* amorphous In-Ga-Zn oxide (In:Ga:Zn = 1:3:2), O atom (bonded to 1 In and 2 Zn; 2.77 Å from the defect) at an O vacancy (charge +2; the missing O was bonded to 2 In, 1 Ga and 1 Zn; nearest metals Zn at 2.2 Å, In at 2.3 Å, In at 2.3 Å, Ga at 2.9 Å and Ga at 3.2 Å): LAK on r²SCAN geometries (remark: such values missed their lab check; a learned potential made the glass) C_Q(¹⁷O) 2.90 MHz
* InF3(01-12), ligand transfer F* + SiBr4 → Br* + SiFBr3, which hands Br to a top In atom (originally bonded to 6 F), 1.17 nm² cell: transition-state theory on RPBE//r²SCAN+rVV10 (remark: r2SCAN+rVV10 missed its lab check on barriers) log10 of the reaction rate per free site (s⁻¹) from the gas at 1 Torr and 150 °C -11.4, log10 of the reaction rate per free site (s⁻¹) from the gas at 1 Torr and 250 °C -9.1, log10 of the reaction rate per free site (s⁻¹) from the gas at 1 Torr and 350 °C -7.5